* OH-terminated amorphous HfO2 (6.7 OH nm⁻²), reaction EtI → I* + C2H5* (EtI = iodoethane), 1.19 nm² cell: r2SCAN+rVV10 (remark: one patch of a glass that a learned potential made) net Bader charge of the reacting Hf atom at the TS 2.67 e, net Bader charge of the reacting O atom at the TS -1.22 e, net Bader charge of the reacting C atom at the TS 0.09 e, net Bader charge of the reacting I atom at the TS -0.53 e